Computed values

We ran ωB97X-D3(BJ) on the gas-phase abstraction Ru(cymene)(chd) + OH → Ru(cyclo[CH2CHCHCHCHCH])(cymene) + H2O (chd: 1,3-cyclohexadiene, cymene: p-cymene) and found that its Ru Hirshfeld charge (first product) is 0.29 e, its length of the new oxygen–hydrogen bond in the second reaction product is 0.96 angstrom, its MBO(O–H) for the new bond in the second product is 1.00 and its q_Hirshfeld(O) in product 2 is -0.33 e.